chalcopyrite CuInTe₂(103) on a hexagonal WS₂(0001) substrate
functional: r2SCAN+rVV10
work of separation W_sep: 0.23 J m-2
shortest nearest-neighbour distance across the interface: 2.26 angstrom
interface dipole (ID): 0.25 eV

R-3m Sb(0001) on Pbam Ca2SnO4(010)
functional: r2SCAN+rVV10
shortest nearest-neighbour distance across the interface: 2.13 angstrom
interface dipole (ID): 1.70 eV

Ti/β-Ga₂O₃(010) metal-semiconductor junction
functional: r2SCAN with HSE06 band edges
remark: this method failed its lab check
ΦBn: -0.01 eV
ΦBp: 4.19 eV

CoSi/CdTe(001) metal-semiconductor junction
functional: r2SCAN
interfacial energy γ: 1.82 J m-2

fluorite CaF₂(111) contacted by hexagonal Cr₂AlC(0001)
functional: r2SCAN+rVV10 with HSE06 band edges
remark: this method failed a lab check: a barrier's change between two metals on one substrate
ΦBn: 2.79 eV
ΦBp: 6.70 eV

Ni₃B/c-BN(001) metal-semiconductor junction
functional: r2SCAN
interfacial energy γ: 3.77 J m-2

AlGaAs₂ (P4̄m2, no. 115)
functional: dielectric-dependent hybrid r2SCAN
calculated band gap Eg with spin–orbit coupling (SOC): 1.88 eV

cubic Th₃P₄(100) contacted by cubic HfN(100)
functional: r2SCAN+rVV10 with HSE06 band edges
remark: this method failed a lab check: a barrier's change between two metals on one substrate
ΦBn: -0.24 eV
ΦBp: 0.78 eV

a-Si₀.₆Zr₀.₄O₂/Si stack
functional: dielectric-dependent PBE0
remark: a learned potential made the glass; this method failed its lab check
calculated Eg,ins: 7.749 eV

monoclinic MgWO₄(010) contacted by rock-salt LaBi(100)
functional: r2SCAN+rVV10 with HSE06 band edges
remark: this method failed a lab check: a barrier's change between two metals on one substrate
ΦBn: 0.29 eV
ΦBp: 4.53 eV

TiAl/Si(111) metal-semiconductor junction
functional: r2SCAN
interfacial energy γ: 0.32 J m-2

bilayer with HfSe₃ on top of HfSe₂
functional: r2SCAN+rVV10
binding energy between the layers: 15.09 meV/Å²
d_int: 3.503 angstrom
interfacial dipole shift: -0.063 eV

interface of In₀.₃₁₂₅Al₀.₆₈₇₅As₀.₃₇₅Sb₀.₆₂₅ with AlSb₀.₈₇₅As₀.₁₂₅, coherently strained to (001)-oriented GaSb
functional: HSE06 with spin–orbit coupling
conduction band offset (AlSb0.875As0.125 relative to In0.3125Al0.6875As0.375Sb0.625): 0.197 eV
valence band offset (In0.3125Al0.6875As0.375Sb0.625 relative to AlSb0.875As0.125): 0.019 eV
calculated band gap Eg of In₀.₃₁₂₅Al₀.₆₈₇₅As₀.₃₇₅Sb₀.₆₂₅: 1.292 eV
calculated band gap Eg of AlSb0.875As0.125: 1.508 eV

Ti₅Si₃/AlN(0001̄) metal-semiconductor junction
functional: r2SCAN
interfacial energy γ: 2.44 J m-2

fcc Co(111) on a trigonal SnSe₂(0001) substrate
functional: r2SCAN+rVV10
remark: this method failed a lab check: work of separation
work of separation W_sep: 1.90 J m-2

trigonal TiS₂(0001) contacted by 1T'-MoTe₂(001)
functional: r2SCAN+rVV10 with HSE06 band edges
remark: this method failed a lab check: a barrier's change between two metals on one substrate
ΦBn: 0.31 eV
ΦBp: 0.30 eV

Ga(010) on YTaO4(010) (M′-fergusonite structure)
functional: r2SCAN+rVV10
metal–substrate distance: 1.91 angstrom

cubic YMg(110) on an orthorhombic BaPdS₂(110) substrate
functional: r2SCAN+rVV10
shortest nearest-neighbour distance across the interface: 2.41 angstrom
interface dipole (ID): 0.86 eV

Pnma CaH2(011) on Fm-3m RbF(100)
functional: r2SCAN+rVV10 with HSE06 band edges
valence band offset (CaH₂ relative to RbF): 4.05 eV
conduction band offset (CaH₂ relative to RbF): 0.44 eV

rhombohedral AlF₃(0001) on an orthorhombic BaSiO₃(001) substrate
functional: r2SCAN+rVV10
work of separation W_sep: 0.93 J m-2
shortest nearest-neighbour distance across the interface: 1.73 angstrom
interface dipole (ID): 2.34 eV

a-Ti₀.₈Be₀.₂O₁.₈/4H-SiC stack
functional: r2SCAN with hybrid band edges
remark: a learned potential made the glass; this method failed a lab check: barrier for electrons
conduction band offset (Ti₀.₈Be₀.₂O₁.₈ relative to 4H-SiC): -0.325 eV

NbAu₂/O-terminated diamond(111) metal-semiconductor junction
functional: r2SCAN with HSE06 band edges
remark: this method failed its lab check
ΦBn: 3.66 eV
ΦBp: 1.64 eV

TiSi2-type RuAl₂(111)/rhombohedral AgInO₂(011̄2) heterointerface
functional: r2SCAN+rVV10 with HSE06 band edges
valence band offset (RuAl₂ relative to AgInO₂): 1.91 eV
conduction band offset (RuAl₂ relative to AgInO₂): 0.89 eV

ZrC/H-terminated diamond(100) metal-semiconductor junction
functional: r2SCAN with HSE06 band edges
remark: this method failed its lab check
ΦBn: 4.19 eV
ΦBp: 1.11 eV